Simulation summary

rev-vdW-DF2//r²SCAN+rVV10 predicts that the reaction Y* + TMEDA(g) → Y(TMEDA)* (TMEDA = tetramethylethylenediamine) at a top Y atom (originally bonded to 8 F) on YF3(010) (1.66 nm² cell) (remark: not checked against measurements) has a reaction energy of the ligand's uptake of -1.08 eV. r²SCAN+rVV10 gives the reaction Co(hfac)* + Hhfac(g) → Co(hfac)2* + H* (on O) at a top Co atom (originally bonded to 5 O) on adsorbate-free CoO(100) (1.42 nm² cell) (remark: not checked against measurements; crowded by its periodic images) a reaction energy of the ligand's uptake of -2.01 eV. RPBE//r²SCAN+rVV10 gives the reaction AlCl* + F* + HCl(g) → AlCl2* + HF(g) at a top Al atom (originally bonded to 5 F) on amorphous AlF3 (1.39 nm² cell) (remark: not checked against measurements; one site of one small amorphous model) a reaction energy of the ligand's uptake of 0.50 eV. HSE06-D3(BJ)//r²SCAN+rVV10 gives the reaction Al* + F* + Hacac(g) → Al(acac)* + HF(g) at a top Al atom (originally bonded to 3 N and 3 F) on AlN(0001), with three F for every four top Al atoms (1.33 nm² cell) (remark: not checked against measurements; the polar slab has an unscreened field) a reaction energy of the ligand's uptake of -2.39 eV. HSE06-D3(BJ)//r²SCAN+rVV10 gives the reaction La(NMe2)* + F* + HNMe2(g) → La(NMe2)2* + HF(g) at a top La atom (originally bonded to 9 F) on LaF3(0001) (1.33 nm² cell) (remark: not checked against measurements; a state may be metastable) a reaction energy of the ligand's uptake of 1.61 eV. ωB97M-V//r²SCAN+rVV10 gives the reaction Mg* + Cl* + iPrOH(g) → Mg(OiPr)* + HCl(g) at a top Mg atom (originally bonded to 5 Cl) on MgCl2(10-14) (1.56 nm² cell) (remark: not checked against measurements) a reaction energy of the ligand's uptake of 0.28 eV. rev-vdW-DF2//r²SCAN+rVV10 gives the reaction Ga(acac)* + F* + Hacac(g) → Ga(acac)2* + HF(g) at a top Ga atom (originally bonded to 5 F) on GaF3(01-12) slab at its fivefold-coordinated site (2.01 nm² cell) (remark: not checked against measurements; a state may be metastable) a reaction energy of the ligand's uptake of 0.37 eV. r²SCAN+rVV10 gives the reaction Al* + F* + H2(g) → AlH* + HF(g) at a top Al atom (originally bonded to 2 O and 2 F) on am-Al2O3 with 7.2 F per nm² of surface (1.11 nm² cell) (remark: not checked against measurements; one patch of a glass that a learned potential made; the surface is metastable, as it has a lower form) a reaction energy of the ligand's uptake of 1.81 eV. HSE06-D3(BJ)//r²SCAN+rVV10 gives the reaction Zn(py)* + pyridine(g) → Zn(py)2* (py = pyridine) at a top Zn atom (originally bonded to 4 F and 1 O) on (10-10) surface of fluorinated wurtzite-type ZnO, 11.9 F atoms/nm² (1.34 nm² cell) (remark: not checked against measurements; a state may be metastable; the surface is metastable, as it has a lower form) a reaction energy of the ligand's uptake of -1.54 eV. RPBE//r²SCAN+rVV10 predicts that the reaction Zn(N2H4)* + N2H4(g) → Zn(N2H4)2* at a top Zn atom (originally bonded to 4 Cl) on δ-ZnCl2(100) surface (1.82 nm² cell) (remark: not checked against measurements) has a reaction energy of the ligand's uptake of -0.51 eV. ωB97M-V//r²SCAN+rVV10 predicts that the reaction Zr(hfac)2* + F* + Hhfac(g) → Zr(hfac)3* + HF(g) at a top Zr atom (originally bonded to 6 F) on (100) crystal plane of beta-phase ZrF4, as a surface (1.54 nm² cell) (remark: not checked against measurements; a state may be metastable; crowded by its periodic images) has a reaction energy of the ligand's uptake of 0.17 eV. RPBE//r²SCAN+rVV10 gives the reaction Cu* + Cl* + HCOOH(g) → Cu(HCOO)* + HCl(g) at a top Cu atom (originally bonded to 4 Cl) on CuCl2(001) (1.67 nm² cell) (remark: not checked against measurements; a lower magnetic state may exist; its electronic state is in doubt) a reaction energy of the ligand's uptake of 0.75 eV. ωB97M-V//r²SCAN+rVV10 gives the reaction Si* + F* + SiI4(g) → SiI* + SiFI3(g) at a top Si atom (originally bonded to 3 N and 1 F) on β-Si3N4(0001) surface terminated with 6.0 F and 6.0 NH per nm² (1.50 nm² cell) (remark: not checked against measurements) a reaction energy of the ligand's uptake of 0.26 eV. rev-vdW-DF2//r²SCAN+rVV10 gives the reaction ZrCl2* + F* + SiCl4(g) → ZrCl3* + SiFCl3(g) at a top Zr atom (originally bonded to 6 F) on β-ZrF4(-111) (1.80 nm² cell) (remark: not checked against measurements; a state may be metastable) a reaction energy of the ligand's uptake of -0.01 eV. RPBE//r²SCAN+rVV10 predicts that the reaction In(hfac)2* + F* + Hhfac(g) → In(hfac)3* + HF(g) at a top In atom (originally bonded to 6 F) on InF3(01-12) (1.17 nm² cell) (remark: not checked against measurements; a state may be metastable; crowded by its periodic images) has a reaction energy of the ligand's uptake of 1.80 eV. RPBE//r²SCAN+rVV10 gives the reaction Hf* + F* + CH4(g) → Hf(CH3)* + HF(g) at a top Hf atom (originally bonded to 5 F and 1 O) on am-HfO2 with 6.7 F per nm² of surface (1.19 nm² cell) (remark: not checked against measurements; one patch of a glass that a learned potential made; the surface is metastable, as it has a lower form) a reaction energy of the ligand's uptake of 2.33 eV. ωB97M-V//r²SCAN+rVV10 gives the reaction Hf(CH3)3* + F* + Al(CH3)3(g) → Hf(CH3)4* + AlF(CH3)2(g) at a top Hf atom (originally bonded to 6 F) on amorphous HfF4 (1.39 nm² cell) (remark: not checked against measurements; one site of one small amorphous model) a reaction energy of the ligand's uptake of 1.03 eV. RPBE//r²SCAN+rVV10 predicts that the reaction Hf* + F* + SiCl4(g) → HfCl* + SiFCl3(g) at a top Hf atom (originally bonded to 6 F) on amorphous HfOF2 (1.39 nm² cell) (remark: not checked against measurements; one site of one small amorphous model) has a reaction energy of the ligand's uptake of -0.16 eV. ωB97M-V//r²SCAN+rVV10 gives the reaction TiCl2* + F* + HCl(g) → TiCl3* + HF(g) at a top Ti atom (originally bonded to 4 O and 2 F) on fluorinated anatase TiO2(101), with 10.3 F per nm² (1.16 nm² cell) (remark: not checked against measurements; a state may be metastable) a reaction energy of the ligand's uptake of 1.53 eV. HSE06-D3(BJ)//r²SCAN+rVV10 gives the reaction Hf(Me2amd)* + F* + H(Me2amd)(g) → Hf(Me2amd)2* + HF(g) (Me2amd = N,N'-dimethylacetamidinate) at a top Hf atom (originally bonded to already come out onto the surface, 6.3 Å from its site, and has 6 F) on fluorinated monoclinic HfO2(-111), with 18.3 F per nm² (in a rebuilt form of the surface, 1.31 nm² cell) (remark: not checked against measurements; includes a rearrangement of the surface; the surface has many rebuilt forms, and lower ones may exist; the surface is metastable, as it has a lower form) a reaction energy of the ligand's uptake of -0.84 eV. r²SCAN+rVV10 predicts that the reaction GaI2* + F* + SiI4(g) → GaI3* + SiFI3(g) at a top Ga atom (originally bonded to 3 F and 2 O) on fluorinated β-phase Ga2O3(010) with 11.6 F per square nanometre (1.37 nm² cell) (remark: not checked against measurements; a state may be metastable; the surface is metastable, as it has a lower form) has a reaction energy of the ligand's uptake of -0.62 eV. ωB97M-V//r²SCAN+rVV10 gives the reaction Sr* + pyridine(g) → Sr(py)* (py = pyridine) at a top Sr atom (originally bonded to 7 F) on SrF2(111) (1.29 nm² cell) (remark: not checked against measurements) a reaction energy of the ligand's uptake of -0.61 eV. r²SCAN+rVV10 predicts that the reaction Al(acac)* + F* + Hacac(g) → Al(acac)2* + HF(g) at a top Al atom (originally bonded to 4 F and 2 O) on amorphous AlOF (in a rebuilt form of the surface, 1.39 nm² cell) (remark: not checked against measurements; a state may be metastable; one site of one small amorphous model) has a reaction energy of the ligand's uptake of 0.50 eV. ωB97M-V//r²SCAN+rVV10 predicts that the reaction Co* + Cl* + CH3OH(g) → Co(OCH3)* + HCl(g) at a top Co atom (originally bonded to 5 Cl) on CoCl2(10-14) (1.49 nm² cell) (remark: not checked against measurements; its electronic state is in doubt) has a reaction energy of the ligand's uptake of 0.38 eV. HSE06-D3(BJ)//r²SCAN+rVV10 predicts that the reaction Ba(acac)* + F* + Hacac(g) → Ba(acac)2* + HF(g) at a top Ba atom (originally bonded to 7 F) on BaF2(111) (1.48 nm² cell) (remark: not checked against measurements) has a reaction energy of the ligand's uptake of 0.09 eV. rev-vdW-DF2//r²SCAN+rVV10 predicts that the reaction In(HCOO)* + HCOOH(g) → In(HCOO)2* + H* (on O) at a top In atom (originally bonded to 5 O) on bare bixbyite In2O3(111) surface (1.78 nm² cell) (remark: not checked against measurements; a state may be metastable) has a reaction energy of the ligand's uptake of -1.11 eV. ωB97M-V//r²SCAN+rVV10 predicts that the reaction Mg(CH3COO)* + CH3COOH(g) → Mg(CH3COO)2* + H* (on O) at a top Mg atom (originally bonded to 5 O) on adsorbate-free MgO(100) (1.41 nm² cell) (remark: not checked against measurements; a state may be metastable) has a reaction energy of the ligand's uptake of -0.91 eV. RPBE//r²SCAN+rVV10 predicts that the reaction Mg* + F* + SiH4(g) → MgH* + SiH3F(g) at a top Mg atom (originally bonded to 5 F) on MgF2(110) (1.58 nm² cell) (remark: not checked against measurements; a state may be metastable) has a reaction energy of the ligand's uptake of 1.20 eV. r²SCAN+rVV10 gives the reaction Sn* + F* + Hhfac(g) → Sn(hfac)* + HF(g) at a top Sn atom (originally bonded to 6 F) on SnF4(001) (1.65 nm² cell) (remark: not checked against measurements) a reaction energy of the ligand's uptake of -0.04 eV. RPBE//r²SCAN+rVV10 predicts that the reaction YCl2* + F* + HCl(g) → YCl3* + HF(g) at a top Y atom (originally bonded to 3 O and 3 F) on bixbyite-structure Y2O3(111) fluorinated to 3.1 F per nm² (1.94 nm² cell) (remark: not checked against measurements; a state may be metastable) has a reaction energy of the ligand's uptake of 0.29 eV. r²SCAN+rVV10 predicts that the reaction Mo* + Hacac(g) → Mo(acac)* + 0.5 H2(g) at the added Mo atom (originally bonded to 4 Mo) on Mo(110) with an adatom (1.75 nm² cell) (remark: not checked against measurements; a state may be metastable) has a reaction energy of the ligand's uptake of -2.94 eV. HSE06-D3(BJ)//r²SCAN+rVV10 gives the reaction Ni(CO)* + CO(g) → Ni(CO)2* at a top Ni atom (originally bonded to 5 Cl) on NiCl2(10-14) (1.44 nm² cell) (remark: not checked against measurements) a reaction energy of the ligand's uptake of 0.32 eV.